| Formula | Symmetry | Method | Electron effective mass m* [m0] |
|---|---|---|---|
| Cd2AlBiO6 | R3, rhombohedral | OFR2 | 0.18 |